* tetragonal WSi2 [I4/mmm], -2.4% uniaxial strain along [001]: PBE N(E) within ~0.2 eV of E_F 0.082 states/eV per atom, ΔE vs. the undeformed cell 13.84 meV/atom, uniaxial normal stress (compression negative) -13.37 GPa
* Ti3PtSi4 [Pm, monoclinic], -1.5% biaxial strain in the (001) plane: PBEsol N(E) within ~0.2 eV of E_F 0.609 states/eV per atom, ΔE vs. the undeformed cell 4.084 meV/atom, average in-plane stress (tensile positive) -2.952 GPa
* Cd2Bi [P6_3/mmc, hexagonal], at 3 GPa: PBE+SOC (remark: doubtful) N(E) within ~0.2 eV of E_F 0.496 states/eV per atom
* ordered Sr0.5Ca0.5RuO3 [Imm2, orthorhombic], +2% uniaxial strain along [100]: AM05 N(E) within ~0.2 eV of E_F 0.734 states/eV per atom, spin polarization near E_F -5.77 %, highest spin magnetic moment among all atomic sites 0.648 Bohr magnetons
* alpha-Sn: r²SCAN+D3(BJ) N(E) within ~0.2 eV of E_F 0.024 states/eV per atom
* face-centered cubic Ta: MS2 N(E) within ~0.2 eV of E_F 1.179 states/eV per atom, ⟨v_F⟩ 5.792 10⁵ m/s, energy relative to bcc 265.2 meV/atom
* hexagonal Pt2Si, +2.4% uniaxial strain along [0001]: LDA (VWN) N(E) within ~0.2 eV of E_F 0.215 states/eV per atom
* Hf2Zr2C3N [R3m, rhombohedral]: LDA N(E) within ~0.2 eV of E_F 0.158 states/eV per atom
* V [Im-3m, cubic]: PBE N(E) within ~0.2 eV of E_F 1.791 states/eV per atom, ⟨v_F⟩ 3.899 10⁵ m/s, polycrystalline shear modulus in the Voigt-Reuss-Hill approximation 34.48 GPa, modulus of elasticity (Hill average) 97.35 GPa, stiffness matrix element C11 265.7 GPa, stiffness matrix element C12 142.3 GPa; vs observed: shear modulus 46.7 GPa (A2), Young's modulus 127.6 GPa (isotropic), C11 232 GPa (bcc), C12 119 GPa (single crystal, 300 K)
* TaPbS2 [P6_3/mmc, hexagonal]: PBE (remark: doubtful) N(E) within ~0.2 eV of E_F 0.368 states/eV per atom
* Ti3Ni3Al2 [Pm, monoclinic], -2% uniaxial strain along [001]: r2SCAN N(E) within ~0.2 eV of E_F 0.828 states/eV per atom
* ordered Ta0.4Nb0.6N [Cm, monoclinic], -2% biaxial strain in the (001) plane: PBE N(E) within ~0.2 eV of E_F 0.080 states/eV per atom, ΔE vs. the undeformed cell 20.18 meV/atom, average in-plane stress (tensile positive) -14.99 GPa
* Co2Pt3Al5 [Cmmm, orthorhombic], on the lattice of Co2Ni3Al5: PBEsol N(E) within ~0.2 eV of E_F 0.483 states/eV per atom, spin polarization near E_F 1.05 %, highest spin magnetic moment among all atomic sites 0.224 Bohr magnetons
* MoB2 [P6_3/mmc, hexagonal]: rev-vdW-DF2 N(E) within ~0.2 eV of E_F 0.217 states/eV per atom
* AgCrSeTe [R3m, rhombohedral], at 4 GPa: RPBE N(E) within ~0.2 eV of E_F 0.335 states/eV per atom, ⟨v_F⟩ 3.880 10⁵ m/s, spin polarization near E_F 96.28 %, highest spin magnetic moment among all atomic sites 3.217 Bohr magnetons
* Pt5IrGe2Si [Pm, monoclinic]: r2SCAN N(E) within ~0.2 eV of E_F 0.411 states/eV per atom